formula	case	method	remark	result
Bi on Al sites at the Σ9 (221)[1-10] STGB in fcc Al	boundary area 0.48 nm² per bismuth atom, laterally clamped tension normal to the boundary at 0 K, bicrystal with 80 sites, least width 5.6 Å, boundary spacing 14 Å, clean bicrystal length as gauge length, tension counted positive	RPBE	a rearranged structure's, as it has already given way in part	normal stress at 18% elongation 6.3 GPa; normal stress at 21% elongation 6.6 GPa
fcc copper Σ9 (221)[1-10] symmetric tilt grain boundary	loading along the GB normal at 0 K, no Poisson relaxation, 40-site bicrystal cell, narrowest dimension 2.5 Å, GB separation 12 Å, cutoff 450 eV, strain from clean bicrystal length L0, σ > 0 in tension	GGA-PBEsol	not fully relaxed	normal stress at 21% elongation 11.7 GPa